DFT results

r2SCAN meta-GGA gives Rh₉CrW₂ (space group P4/mmm, #123) a spontaneous magnetization of 0.17 T and a degree of spin polarisation at the Fermi energy of 33 %.
r2SCAN meta-GGA gives AlCu₂Ba₆ (space group Immm, #71) a spontaneous magnetization of 0.003 T and a degree of spin polarisation at the Fermi energy of -15 %.